Calculated properties

* NpMnO₄ in Cmmm, #65: r2SCAN+U 450 nm reflectance 23 %, 550 nm reflectance 18 %, 633 nm reflectance 19 %, 650 nm reflectance 19 %
* Ni₄ZrSc₂Si₄ in Immm, #71: r²SCAN 450 nm reflectance 44 %, 550 nm reflectance 50 %, 633 nm reflectance 50 %, 650 nm reflectance 50 %
* AuSbAs in P2₁3, #198: r²SCAN 450 nm reflectance 59 %, 550 nm reflectance 60 %, 633 nm reflectance 60 %, 650 nm reflectance 59 %
* ZrPdZn in P-62m: r²SCAN 450 nm reflectance 53 %, 550 nm reflectance 56 %, 633 nm reflectance 59 %, 650 nm reflectance 58 %
* Au₄La₃Sr₃ in Amm2, #38: r²SCAN 450 nm reflectance 53 %, 550 nm reflectance 65 %, 633 nm reflectance 64 %, 650 nm reflectance 64 %
* ZnAuZr₂ in Amm2, #38: r²SCAN 450 nm reflectance 44 %, 550 nm reflectance 48 %, 633 nm reflectance 53 %, 650 nm reflectance 54 %
* Ni₂PrSb₂ in I4/mmm, #139: r²SCAN 450 nm reflectance 41 %, 550 nm reflectance 48 %, 633 nm reflectance 52 %, 650 nm reflectance 52 %
* ZnPt₃Hf₂ in P4mm, #99: r²SCAN 450 nm reflectance 45 %, 550 nm reflectance 45 %, 633 nm reflectance 42 %, 650 nm reflectance 42 %
* Bi₂Sn in C2/m, #12: r2SCAN+rVV10 450 nm reflectance 95 %, 550 nm reflectance 95 %, 633 nm reflectance 95 %, 650 nm reflectance 95 %
* NiPd6Pt in P4/mmm: r²SCAN 450 nm reflectance 66 %, 550 nm reflectance 71 %, 633 nm reflectance 75 %, 650 nm reflectance 76 %
* ZrPdGe in Pnma: r²SCAN 450 nm reflectance 48 %, 550 nm reflectance 49 %, 633 nm reflectance 54 %, 650 nm reflectance 54 %
* Al₃Ba₃Si₂ in Cmcm, #63: r²SCAN 450 nm reflectance 41 %, 550 nm reflectance 42 %, 633 nm reflectance 43 %, 650 nm reflectance 43 %